- Zn at the coincidence interface of Ru(0001) with Al-terminated α-Al2O3(0001), most favorable segregation site, 1 solute per 0.76 nm², supercell with 3:1 surface cells, rotation angle 30°, in-plane strains in Al2O3 of -1.6% and -1.6%: r²SCAN (remark: an idealized interface, with no sites tried inside the Al2O3) shortest Zn-O distance from the solute 2.38 Å, shortest Zn-Al distance from the solute 2.54 Å, shortest Zn-Ru distance from the solute 2.64 Å, Voronoi volume of the Zn solute 13.7 Å³